Crystal	Symmetry	Theory	Density of states within about 0.2 eV of the Fermi level [states/eV per atom]
GaAlHf6P	P-6	r2SCAN	0.546